compound  symmetry  system  functional  remark  activation energy for V-vacancy-mediated diffusion at equilibrium under V-rich conditions, referenced to the most stable site [eV]  activation energy for V-vacancy-mediated diffusion at equilibrium under N-rich conditions, referenced to the most stable site [eV]
divanadium nitride  No. 162  In impurity, chemical potentials bounded by the elemental phases or spontaneous vacancy formation, competing compounds not considered  r²SCAN  this method missed its lab check; this route is in doubt  4.98  3.33
VN  P-6m2  dissolved Rh, rich limits set by the pure elements or spontaneous vacancies, ignoring other compounds  optB86b-vdW on r²SCAN geometries  the same calculation in r2SCAN missed its lab check  6.97  4.24